Computed values

(3̄01) twin boundary in monoclinic HfO₂
functional: DFT-PBEsol
remark: not checked against measurements; a lower structure may exist
GB energy: 1.666 J/m2

the gas-phase dissociation Zn(OAc) → Zn + OAc
functional: B2GP-PLYP-D3(BJ)//ωB97X-D3(BJ)
remark: not checked against measurements
bond dissociation energy at 0 K: 2.05 eV

the reaction CH2C(O)N* → CH2CN* + O* on Cu(111)
functional: r²SCAN+rVV10//rev-vdW-DF2
remark: the same calculation in rev-vdW-DF2 missed its lab check
barrier height from the adsorbed reactant to the transition state: 0.87 eV

ordered Hf₀.₅Zr₀.₅O₂ in Pc, No. 7, Ga_Hf–Hᵢ pair, polar orthorhombic phase, Hf and Zr in alternate (001) planes, charge -2, atom: Ga with 6 O at 1.97 to 2.29 Å, part of the defect
functional: PBEsol ΔSCF on r²SCAN geometries
remark: such values missed their lab check, which had only other elements
Ga 2p binding energy minus that of gallium substituting for hafnium in charge state -1: -0.08 eV

LaPd in Cmcm
functional: DFT-PBEsol
remark: not checked against measurements
a-axis ρ₀λ figure of merit in the constant-mean-free-path approximation: 12.8 ×10⁻¹⁶ Ω m²
product of bulk resistivity and electron mean free path for current along b, with constant mean free path: 16.1 ×10⁻¹⁶ Ω m²
(ρ₀λ)_c, constant mean free path: 9.20 ×10⁻¹⁶ Ω m²
(ρ₀λ)_avg, average over transport directions, constant mean free path: 12.1 ×10⁻¹⁶ Ω m²

CHOH* dissociation to COH* + H* at the (111) surface of molybdenum
functional: RPBE//rev-vdW-DF2
barrier height from the adsorbed reactant to the transition state: 0.50 eV

a-SiO₂ (4.1 OH/nm²), Cl atom (in a molecule with no bond to the surface; bonded to Hf; accepting 2 H bonds from O) of intact adsorbed HfCp2Cl2, 0.69 nm⁻² coverage
functional: HSE06 ΔSCF on r²SCAN+rVV10 geometries
remark: its lab check passed, but had no case like this; one small patch, and a learned potential made the glass; the surface is metastable, as it has a lower form
Cl 2p3/2 binding energy (referenced to the vacuum level of the adsorbate-free surface, calibrated to one measured line): 204.48 eV

InGaZnO₄ (amorphous, bare surface), surface Zn atom (bonded to 4 O; 1.6 Å below the adsorbate-free surface's top heavy atom) beside intact adsorbed SiH(NMe2)3, 0.86 nm⁻² coverage
functional: PBEsol ΔSCF on r²SCAN+rVV10 geometries
remark: its lab check passed, but had no case like this; one small patch, and a learned potential made the glass; at best metastable, as a reacted form is lower; a bond of the surface opens
Zn 2p3/2 BE shift from the substrate signal: 0.15 eV